DFT results

formula, space group, system, method, remark, result
yttrium indium nitride YInN2, I4_1/amd, -, LDA, doubtful: it includes the strain energy of another functional's geometry, formation energy -1.07 eV atom⁻¹
2H-SiC, -, "point defect B_C, +1.5% biaxial strain in the (0001) plane, 1/18 doping", PBE, -, lattice parameter a 3.136 Å; c-axis length 5.108 Å; mean distance between the dopant and its 4 nearest neighbours 1.961 Å; ΔV_atom/V_atom 0.711 %